Computed values

Within PBEsol, OsGa3 (space group P42/mnm, tetragonal) (+2.4% biaxial strain in the (001) plane) is found to have a calculated smallest direct gap of 0.839 eV.
Mn3Ga2Al (space group Cmmm, orthorhombic) (+3% shear strain between [010] and [001]) was studied in PET-OMat-S (machine-learned potential), where its lowest optical phonon at the zone centre (negative if imaginary) equals 147.7 cm⁻¹.